Simulation summary

Sr₂TiRuO₆ [I4/m, no. 87], under 5 GPa by PBEsol+DMFT → computed E_gap 0.00 eV
B3PAsSb [P3m1], -2.25% biaxial strain in the (0001) plane, other dimensions held by r²SCAN0 → computed E_gap 1.63 eV